Simulation summary

Sn₂PbMg₃Se₆ [#12] by PET-OMat-S (machine-learned potential) → cell volume per atom 24.8 Å3/atom
beta-PtI2 [P21/c] by GGA-PBEsol → E_form -0.35 eV per atom [experimental value: PtI2 (phase not stated): formation enthalpy -17 kJ/mol (298.15 K)]
Mg₂CdO₃ [#71], (010)-oriented surface, 4.4 Å film by rVV10 → theoretical minimum direct band gap 1.669 eV
2H-BaCoO3 [P63/mmc] by GGA-PBEsol → E_form -1.96 eV per atom
TaW2Ge2Si4 [Cm], (010) surface, 4.6 Å film by r2SCAN meta-GGA (remark: doubtful: it includes the strain energy of another functional's geometry) → specific surface energy 2.01 J/m^2
WMoTe4 [Cm], sheet, 2 layers by PBE+D3(BJ) → cleavage energy 0.61 J/m^2
Mg2CdZnS4 [R-3m], (11-20) surface, 9.2 Å film by GGA-PBEsol → ionization energy 5.08 eV
As₃SbSeTe₅ [#1] by GGA-PBEsol → a 4.059 angstrom, unit-cell parameter b 7.016 angstrom, c lattice constant 9.967 angstrom
Ta (tantalum), thin (111)-oriented layer, about 10 Å thick, with Au for the outermost Ta by GGA-PBEsol → E_vac − E_F 4.66 eV
Mg₂HgS₂Se [#156], bismuth on the selenium site (Bi(Se)), 1 in 4 by PBEsol+D3 (remark: doubtful: it includes the strain energy of another functional's geometry) → substitution energy E_sub 1.85 eV
tetragonal copper cadmium germanium selenide, neutral germanium monovacancy (V(Ge)), 32-atom cell, from the pure elements by r2SCAN meta-GGA → ΔE_f 2.73 eV
Lu2Pt2BiSb [R3m] by PET-OMAD-S (machine-learned potential) → lowest optical phonon frequency at Γ (imaginary shown as negative) 60.32 1/cm